First-principles data

| compound | space group | case | functional | remark | Sc 2p E$_B$(defective) − E$_B$(pristine) in the initial-state picture for an atom 2.1 Å from the defect centre [eV] | Sc 2p E$_B$(defective) − E$_B$(pristine) in the initial-state picture for an atom 2.2 Å from the defect centre [eV] | Sc 2p E$_B$(defective) − E$_B$(pristine) in the initial-state picture for an atom 2.3 Å from the defect centre [eV] | Sc 2p E$_B$(defective) − E$_B$(pristine) in the initial-state picture for an atom 2.6 Å from the defect centre [eV] | Sc 2p E$_B$(defective) − E$_B$(pristine) in the initial-state picture for an atom 3.9 Å from the defect centre [eV] | Sc 2p E$_B$(defective) − E$_B$(pristine) in the initial-state picture for an atom 4.5 Å from the defect centre [eV] |
|---|---|---|---|---|---|---|---|---|---|---|
| cubic Sc$_2$O$_3$ | No. 206 | F incorporated on the O sublattice, charge state -1 | DFT-r2SCAN | such values missed their lab check, which had only other elements | 0.05 | 0.10 | 0.08 | -1.16 | -0.36 | -0.39 |